Simulation summary

## TiNbRu2 [P4/mmm], (103) facet
DFT-PBEsol results
E_surf: 2.67 J m⁻²

## CaGa2N2 [Pnnm]
DFT-r2SCAN results
ρ_calc: 5.11 g/cc
energy relative to the most stable decomposition products: 108 meV per atom
cohesion energy: 4.14 eV/atom

## ordered Tl2Cd0.75Zn2.25Te4 [P1]
DFT-r2SCAN results
magnetic moment per atom: 0.00 Bohr magnetons per atom

## Sc2OSe2 [C2/m], (201) facet
r²SCAN+rVV10 results
E_surf: 0.60 J m⁻²